Simulation summary

Our DFT code (r2SCAN) gives Mg/O co-doped cubic GaN (10^16.2 cm⁻³ Mg, 10^16.4 cm⁻³ O) annealed at 975 °C after growth at 1200 °C, anion share 1 and a hydrogen pressure of 10^0 bar (remark: hydrogen from H2 or its compound with the anion, whichever gives it the lower chemical potential) a position of the Fermi level at 300 K of 1.78 eV and an acceptor energy level of 0.127 eV.

Our DFT code (r2SCAN) gives a solid solution of 15 mol% AlN in GaN, Mg-doped at a level of 10^15.8 cm⁻³, grown under hydrogen (10^−2 bar, 1250 °C, anion share 0.9) and thermally annealed at 800 °C (remark: hydrogen from H2 or its compound with the anion, whichever gives it the lower chemical potential) a position of the Fermi level at 300 K of 0.262 eV and an acceptor energy level of 0.231 eV.

VASP (PBEsol with hybrid band edges) predicts that GeO₂ with 10^15 gallium dopant atoms per cubic centimetre, synthesized at 800 °C with the anion share set to 1 has a position of the Fermi level at 300 K of 0.588 eV, an acceptor energy level of 0.178 eV, a log10 of the compensating charge density in cm⁻³ of 14.96, a log₁₀ of the solute saturation concentration in cm⁻³ of 17.20 and a solute supersaturation Δμ of -0.672 eV.

Our DFT code (r2SCAN) gives ZnO doped to 10^15.5 cm⁻³ with sodium, grown at 750 °C in 10^0 bar of hydrogen with the anion chemical potential a fraction 1 of the way from the anion-poor to the anion-rich limit, and subsequently annealed at 750 °C (remark: hydrogen from H2 or its compound with the anion, whichever gives it the lower chemical potential) a position of the Fermi level at 300 K of 0.271 eV and a solute supersaturation Δμ of -1.44 eV.

Our DFT code (r2SCAN) gives a cubic GaN–AlN alloy (20% AlN, [Mg] = 10^16.5 cm⁻³) grown at 1200 °C and anion share 1 a position of the Fermi level at 300 K of 0.222 eV.

Our DFT code (r2SCAN) gives SnO₂ doped with gallium (10^16.65 atoms/cm³) and bismuth (10^16 atoms/cm³) and grown in 10^0 bar of hydrogen at 1300 °C and anion share 1 (remark: hydrogen from H2 or its compound with the anion, whichever gives it the lower chemical potential) a position of the Fermi level at 300 K of 0.197 eV, an acceptor energy level of 0.147 eV, a log10 of the compensating charge density in cm⁻³ of 16.02, a log₁₀ of the solute saturation concentration in cm⁻³ of 19.72 and a solute supersaturation Δμ of -1.29 eV.

Our DFT code (r2SCAN) gives AlN with 10^16 magnesium dopant atoms per cubic centimetre, synthesized at 1300 °C with the anion share set to 1 a position of the Fermi level at 300 K of 0.282 eV and an acceptor energy level of 0.309 eV.